First-principles data

r²SCAN predicts that the coincidence interface of Si-terminated CoSi2(111) with Al-terminated α-Al2O3(0001) (7:4 heterointerface supercell, azimuthal angle 19.1°, misfit strain of 4.5% and 4.5% accommodated in Al$_{2}$O$_{3}$) (remark: an idealized interface; the partner is strained, as a thick film wouldn't be) has a shortest Co-Al distance across the interface of 2.39 Å, a shortest Co-O distance across the interface of 2.45 Å, a shortest Si-Al distance across the interface of 2.37 Å and a shortest Si-O distance across the interface of 1.69 Å.